First-principles data

According to rMS-RPBEl, Mg2Cu2AsP [Imma] has a mean atomic volume of 15.9 Å3/atom.
At the r²SCAN+rVV10 level, Mn4ZnAl [Cmmm, #65] shows a DOS within ~0.2 eV of E_F of 0.821 states/eV per atom.
According to PBEsol, Na2TlBiBr6 [R3, #146] (remark: doubtful) has an average electron effective mass of 1.03 m_0.
According to PBEsol, ScGe [P21/m] has a DOS within ~0.4 eV of E_F of 0.510 states/eV per atom and an ω_max(Γ) of the simulation cell of 269.8 1/cm.
According to r²SCAN+rVV10, Cd4MgSe4Te [Imm2] (remark: doubtful) has a hole effective mass (harmonic mean over directions) of 0.321 m_0.
According to HSE06, ZrPd2Ga [Fm-3m] has a DOS within ~0.2 eV of E_F of 0.529 states/eV per atom and a Fermi velocity averaged over the Fermi surface of 4.746 10⁵ m/s.
According to rVV10, Co3Si [P63/mmc] (+1.2% uniaxial strain along [0001]) has a mean atomic volume of 10.7 Å3/atom.
At the r2SCAN level, BeAg2SnTe4 [I-4, #82] shows an average electron effective mass of 0.23 m_0.
At the MACE-MPA-0 (machine-learned potential) level, TaTiGe2Si2 [C2/m] shows a ΔH_f of -0.30 eV per atom.
According to PBEsol, Zr2VC [P-6m2, #187] has a ΔH_f of -0.30 eV per atom.
At the PET-OMat-S (machine-learned potential) level, Ta4CoSi [I422, #97] (+1.6% uniaxial strain along [110]) shows an E(ε) − E(0) of 2.989 meV atom⁻¹ and an applied uniaxial stress (σ > 0 for tension) of 3.755 GPa.
At the PBEsol level, ZrSeH2 [R3m, #160] (remark: without LO-TO splitting) shows a highest phonon wavenumber at q = 0 (without LO–TO splitting) of 1353 1/cm.
According to r2SCAN, SrPbS2 [R-3m, #166] has a mean atomic volume of 27.3 Å3/atom.
At the LDA level, InAl3P3Sb [P3m1, #156] shows a C13 of 39.26 GPa, a C33 of 150.6 GPa, a C44 of 28.79 GPa, an isotropic Poisson ratio (VRH) of 0.287, a Vickers hardness predicted by an empirical model of 5.491 GPa and a longitudinal sound velocity v_l (polycrystalline) of 5.772 km s⁻¹.
According to vdW-DF2, NbRh2Zn [P4/mmm] has a bulk elastic modulus of 146 GPa.
At the r2SCAN level, Ca2ZnO2ClBr [I4mm, #107] (remark: without LO-TO splitting) shows a highest phonon wavenumber at q = 0 (without LO–TO splitting) of 600 1/cm.
According to r2SCAN, Hg2AlBiO6 [R3, #146] (on the lattice of Cd2AlBiO6) (remark: without LO-TO splitting) has a highest phonon wavenumber at q = 0 (without LO–TO splitting) of 628 1/cm.
At the PET-MAD-S 1.6 (machine-learned potential) level, Rb2InBiI6 [R-3, #148] shows a mean atomic volume of 48.0 Å3/atom.
According to AM05, PdRuF6 [R-3] (remark: doubtful: a missing or small moment may come from starting with too little spin, or none) has a DOS within ~0.2 eV of E_F of 1.073 states/eV per atom, a spin polarization near E_F of 12.82 % and a largest atomic spin magnetic moment of 0.989 μB.
According to r2SCAN, HgZn4S5 [I-4, #82] (+0.8% biaxial strain in the (001) plane) has a mean atomic volume of 20.8 Å3/atom.
According to r²SCAN+rVV10, CaCdOSe [P63mc] has a hole effective mass (harmonic mean over directions) of 0.419 m_0.
According to PBEsol, Ca2MgO3 [Immm, #71] has a mean high-frequency relative permittivity of 3.753 and a static refractive index n(0) averaged over directions of 1.937.
At the PBEsol level, B2 InLa (remark: without LO-TO splitting) shows a highest phonon wavenumber at q = 0 (without LO–TO splitting) of 104 1/cm.
According to r2SCAN, W3Te4 [P63/m] (on the lattice of Nb3Te4) has a DOS within ~0.4 eV of E_F of 0.722 states/eV per atom.
According to PBEsol, ZrZn7 [Fm-3m, #225] has a mean atomic volume of 15.6 Å3/atom.
At the HSEsol+SOC level, Ca2AuZn3 [R-3m, #166] shows a calculated band gap of 0.00 eV.
At the BLYP level, Au2NiIn [I-4m2, #119] (on the lattice of Au2AgIn) shows a net magnetic moment μ of 0.00 Bohr magnetons per atom.
According to LDA, Cs2Na3LiSbAs [Pm] has a hole effective mass (harmonic mean over directions) of 0.840 m_0, a Voigt–Reuss–Hill shear modulus of 7.64 GPa, a Young's modulus E in the Hill approximation of 19.81 GPa, an isotropic Poisson ratio (VRH) of 0.296 and a longitudinal sound velocity v_l (polycrystalline) of 2.740 km s⁻¹.
At the PET-OMat-S (machine-learned potential) level, Al6BAs7 [R3m, #160] shows a mean atomic volume of 22.2 Å3/atom.
At the r²SCAN+rVV10 level, Zr3NiN [Cmcm, #63] shows a ΔH_f of -1.09 eV per atom.
According to HSE06, In4GaP3As2 [Imm2, #44] has a calculated minimum direct band gap of 0.956 eV and a hole effective mass (harmonic mean over directions) of 0.150 m_0.
According to r²SCAN+D3(BJ), MgCu2SiS2Se2 [C2, #5] (remark: doubtful: it includes the strain energy of another functional's geometry) has a ΔH_f of -0.76 eV per atom.